| formula | case | theory | remark | thermochemical threshold at 0 K [eV] |
|---|---|---|---|---|
| gas-phase dissociative electron attachment e⁻ + YH(NMe2)2 → YH(NMe2)⁻ + NMe2 | - | B2GP-PLYP-D3(BJ)//ωB97X-D3(BJ) | not checked against measurements | 2.99 |
| the gas-phase dissociative ionization e⁻ + MoCp(OH)2 → Mo(OH)2 + Cp⁺ + 2 e⁻ | - | CCSD(T)//ωB97X-D3(BJ) | not checked against measurements; a large triples correction; a ground state's spin is unsure | 12.06 |
| gas-phase dissociative ionization e⁻ + Pt(vtms)(CO)2 → Pt(CO)2⁺ + SiMe3(vinyl) + 2 e⁻ | vtms: vinyltrimethylsilane | B2GP-PLYP-D3(BJ)//ωB97X-D3(BJ) | not checked against measurements | 10.57 |
| gas-phase dissociative ionization e⁻ + GaMe2(hmds) → GaMe(hmds)⁺ + CH3 + 2 e⁻ | hmds: bis(trimethylsilyl)amido | ωB97M-V//ωB97X-D3(BJ) | not checked against measurements | 8.69 |
| gas-phase ion-pair formation e⁻ + AsH2(SMe) → AsH2⁻ + SMe⁺ (rearranged) + e⁻ | - | CCSD(T)//ωB97X-D3(BJ) | not checked against measurements | 9.07 |
| gas-phase dissociative ionization e⁻ + Pt(CO)2(NMe3) → Pt(CO)2⁺ + NMe3 + 2 e⁻ | - | r2SCAN-D4//ωB97X-D3(BJ) | not checked against measurements | 10.07 |
| gas-phase dipolar dissociation e⁻ + HfCl4(OH2) → HfCl4⁻ + H2O⁺ + e⁻ | - | CCSD(T)//ωB97X-D3(BJ) | not checked against measurements | 12.04 |
| gas-phase ion-pair dissociation e⁻ + HfCl4(AsH3) → HfCl3(AsH3)⁺ + Cl⁻ + e⁻ | - | CCSD(T)//ωB97X-D3(BJ) | not checked against measurements | 7.69 |
| gas-phase dissociative ionization e⁻ + MgCp(NHtBu) → Mg(NHtBu) + Cp⁺ + 2 e⁻ | - | PBE0-D3(BJ)//ωB97X-D3(BJ) | not checked against measurements | 11.71 |
| the gas-phase dissociative ionization e⁻ + TiF4(OH2) → TiF3(OH2)⁺ + F + 2 e⁻ | - | CCSD(T)//ωB97X-D3(BJ) | not checked against measurements; some of this molecule's thresholds have a large triples correction | 13.01 |
| the gas-phase dissociative electron attachment e⁻ + AlMe2(hmds) → AlMe2 + hmds⁻ | hmds: bis(trimethylsilyl)amido | B2GP-PLYP-D3(BJ)//ωB97X-D3(BJ) | not checked against measurements | 2.32 |
| the gas-phase dissociative electron attachment e⁻ + VH(OEt)3 → VH(OEt)2 + OEt⁻ | - | PBE0-D3(BJ)//ωB97X-D3(BJ) | not checked against measurements | 1.71 |
| gas-phase dissociative ionization e⁻ + AlBr3(PMe3) → AlBr3⁺ + PMe3 + 2 e⁻ | - | CCSD(T)//ωB97X-D3(BJ) | not checked against measurements | 12.13 |
| gas-phase dissociative ionization e⁻ + Pt(C2Me2)(CO)2 → Pt(CO)2⁺ + MeC≡CMe + 2 e⁻ | C2Me2: 2-butyne | r2SCAN-D4//ωB97X-D3(BJ) | not checked against measurements | 10.76 |
| gas-phase dissociative ionization e⁻ + BMe2(dmp) → BMe(dmp) + CH3⁺ + 2 e⁻ | dmp: 3-dimethylaminopropyl | r2SCAN-D4//ωB97X-D3(BJ) | not checked against measurements | 13.80 |
| gas-phase dissociative ionization e⁻ + AcOtBu → (CH3)3COCO⁺ (as loosely held pieces) + CH3 + 2 e⁻ | parent molecule: tert-butyl acetate | CCSD(T)//ωB97X-D3(BJ) | - | 9.72 |
| the gas-phase dissociative electron attachment e⁻ + Sn(Me-amd)2 → Sn(Me-amd) + Me-amd⁻ | Me-amd: N,N'-dimethylacetamidinato | B2GP-PLYP-D3(BJ)//ωB97X-D3(BJ) | not checked against measurements | 1.49 |
| gas-phase dissociative ionization e⁻ + LaH(NEtMe)2 → LaH(NEtMe) + NEtMe⁺ (rearranged) + 2 e⁻ | - | B2GP-PLYP-D3(BJ)//ωB97X-D3(BJ) | not checked against measurements | 8.76 |
| gas-phase dissociative electron attachment e⁻ + VCpF → VCp + F⁻ | - | PBE0-D3(BJ)//ωB97X-D3(BJ) | not checked against measurements | 3.29 |
| the gas-phase dissociative electron attachment e⁻ + SnEt2Cl → SnEt2⁻ + Cl | - | CCSD(T)//ωB97X-D3(BJ) | not checked against measurements | 2.16 |
| gas-phase dissociative ionization e⁻ + LaCl3(PMe3) → LaCl3 + PMe3⁺ + 2 e⁻ | - | r2SCAN-D4//ωB97X-D3(BJ) | not checked against measurements | 8.77 |
| gas-phase ion-pair formation e⁻ + MoCl(NMe2) → MoCl⁻ + NMe2⁺ (rearranged) + e⁻ | - | CCSD(T)//ωB97X-D3(BJ) | not checked against measurements; a ground state's spin is unsure | 7.66 |
| gas-phase dissociative electron attachment e⁻ + CoCp(thf) → Co(thf)⁻ (as loosely held pieces) + Cp | thf: tetrahydrofuran | B2GP-PLYP-D3(BJ)//ωB97X-D3(BJ) | not checked against measurements | 3.01 |
| gas-phase dissociative electron attachment e⁻ + ZrCl4(NCMe) → ZrCl3(NCMe)⁻ + Cl | NCMe: acetonitrile | B2GP-PLYP-D3(BJ)//ωB97X-D3(BJ) | not checked against measurements | 1.79 |
| the gas-phase ion-pair formation e⁻ + WCl5(OtBu) → WCl4(OtBu)⁺ + Cl⁻ + e⁻ | - | r2SCAN-D4//ωB97X-D3(BJ) | not checked against measurements | 6.54 |
| gas-phase ion-pair formation e⁻ + Te(NMe2)2 → Te(NMe2)⁻ + NMe2⁺ (rearranged) + e⁻ | - | ωB97M-V//ωB97X-D3(BJ) | not checked against measurements | 5.87 |
| gas-phase dissociative electron attachment e⁻ + MnCp(CO)2(PH3) → MnCp(CO)2⁻ + PH3 | - | B2GP-PLYP-D3(BJ)//ωB97X-D3(BJ) | not checked against measurements; the double hybrid and the other functionals disagree; spin-contaminated | 1.82 |
| electron ionization of gaseous Ni(CO)2(N2) with neutral loss of Ni(CO)(N2) to leave CO⁺ and 2 free electrons | - | CCSD(T)//ωB97X-D3(BJ) | not checked against measurements; some of this molecule's thresholds have a large triples correction | 15.36 |
| gas-phase dissociative ionization e⁻ + Zr(NMe2)2(OH)2 → Zr(NMe2)(OH)2 + NMe2⁺ (rearranged) + 2 e⁻ | - | ωB97M-V//ωB97X-D3(BJ) | not checked against measurements | 9.42 |
| gas-phase dissociative ionization e⁻ + SbMe2(SMe) → SbMe2 + SMe⁺ (rearranged) + 2 e⁻ | - | B2GP-PLYP-D3(BJ)//ωB97X-D3(BJ) | not checked against measurements | 10.44 |
| gas-phase dissociative ionization e⁻ + GaH2(NMe2) → GaH2 + NMe2⁺ (rearranged) + 2 e⁻ | - | r2SCAN-D4//ωB97X-D3(BJ) | not checked against measurements | 9.21 |
| reaction SeCl(NiPr2)(g) + e⁻ → SeCl⁺(g) + NiPr2(g) + 2e⁻ | - | B2GP-PLYP-D3(BJ)//ωB97X-D3(BJ) | not checked against measurements | 11.65 |